[PBE+rVV10L] CdCl2-type CoCl₂, [112̄0] axis strained uniaxially by +0.8%: maximum spin magnetic moment on a single atom = 2.523 μ_B; vs measured: unstrained CoCl2 (rhombohedral, R-3m): ordered moment = 3.1 μB (for Co, neutron diffraction)
[GFN1-xTB (tight binding)] ZrSi₅N₈ [F4̄3m, no. 216]: arithmetic mean of the Voigt and Reuss shear moduli = 98.94 GPa, isotropic Young's modulus in the Voigt–Reuss–Hill (VRH) scheme = 257.3 GPa, elastic tensor component C11 = 330.4 GPa, elastic tensor component C12 = 156.7 GPa, elastic tensor component C44 = 107.9 GPa
[DFT (LDA)] LaCu2Ge2 [I4/mmm]: density of states within about 0.2 eV of the Fermi energy = 0.279 states/eV per atom
[SevenNet-0 (machine-learned potential)] HfNbO₄ [P2₁/c, no. 14]: compression modulus = 204 GPa